Calculated properties

With r2SCAN meta-GGA, we obtain for GeSb2Se4 (I-4m2) (1.5 GPa) a change in volume of -2.472 %.
With r2SCAN meta-GGA, we obtain for Nb5CN4 (R-3m) (9 GPa) a change in volume of -2.690 %.
Calculations on GeSnO2 (P4/nmm) (8 GPa) with rev-vdW-DF2 yield a change in volume of -13.67 %.
Calculations on GeSnSTe (P4/mmm) (3 GPa) with r2SCAN meta-GGA yield a change in volume of -4.952 %.
With GGA-PBEsol, we obtain for V2Se5 (I4/mmm) (at 3 GPa) a change in volume of -6.368 %.
With GGA-PBEsol, we obtain for CsRbPb2I6 (P4/mmm) (4.5 GPa) a change in volume of -15.87 %.
Calculations on HfTiV4H8 (I-4) (8 GPa) with r2SCAN meta-GGA yield a change in volume of -4.069 %.
With GGA-PBEsol, we obtain for GaAlP2 (P3m1) (1 GPa) a change in volume of -1.118 %.
Calculations on hcp ruthenium metal (P63/mmc) (12 GPa) with GGA-PBEsol yield a change in volume of -3.130 %.
Calculations on Nb5MoC3B3 (P3m1) (2.5 GPa) with r2SCAN meta-GGA yield a change in volume of -0.897 %.
Calculations on La2NiSiO6 (P4/mmm) (9 GPa) with GGA-PBEsol (remark: not the ground state) yield a change in volume of -3.969 %.
Calculations on hcp Ir (P63/mmc) (at 10 GPa) with r2SCAN meta-GGA yield a change in volume of -2.477 %.
Calculations on PbTiO3 (I4/mcm) (at 8 GPa) with GGA-PBE yield a change in volume of -4.155 %.
With r2SCAN meta-GGA, we obtain for hexagonal NiSe (P63/mmc) (at 5 GPa) a change in volume of -3.610 %.
With DFT-LDA, we obtain for Al2NP (P3m1) (6 GPa) a change in volume of -4.447 %.
With GGA-PBE, we obtain for HfGeTi2O8 (P422) (at 20 GPa) a change in volume of -7.943 %.
Calculations on HfTiO4 (I-4m2) (at 12 GPa) with GGA-PBEsol yield a change in volume of -5.706 %.
With GGA-PBEsol, we obtain for NbP (niobium monophosphide) (I41md) (7.5 GPa) a change in volume of -3.434 %.
With GGA-PBEsol, we obtain for alpha-cristobalite silicon dioxide (P43212) (5 GPa) (remark: doubtful) a change in volume of -19.34 %.
With r2SCAN+rVV10, we obtain for B2NP (P-6m2) (6 GPa) a change in volume of -12.38 %.
Calculations on MoSSe (P-6m2) (1 GPa) with PBE+D3(BJ) yield a change in volume of -1.824 %.
With rev-vdW-DF2, we obtain for SnZnS2 (P-6m2) (at 1.5 GPa) a change in volume of -6.341 %.
Calculations on ZnAl2P2I2 (R3m) (3 GPa) with rVV10 yield a change in volume of -8.396 %.
Calculations on Ga2SbCl (P-6m2) (1 GPa) with rev-vdW-DF2 yield a change in volume of -6.250 %.
Calculations on MgRuP2 (R3m) (3 GPa) with GGA-PBE yield a change in volume of -3.359 %.
Calculations on Zr3Al3C5 (P63/mmc) (3 GPa) with r2SCAN meta-GGA yield a change in volume of -1.405 %.
Calculations on Ca2Ge (dicalcium germanide) (P63/mmc) (2 GPa) with GGA-PBEsol yield a change in volume of -4.522 %.
Calculations on NbWO5 (I4mm) (2 GPa) with GGA-PBE yield a change in volume of -1.487 %.
Calculations on ReIrCu2N6 (R-3) (at 12 GPa) with GGA-PBEsol yield a change in volume of -4.248 %.
With GGA-PBEsol, we obtain for Ca3WO6 (tricalcium tungstate) (R-3) (8 GPa) a change in volume of -5.813 %.
Calculations on PbGe5C2 (P3m1) (1.5 GPa) with rev-vdW-DF2 yield a change in volume of -2.025 %.
With GGA-PBE, we obtain for ZnNiPCl (I-4m2) (1.5 GPa) a change in volume of -1.806 %.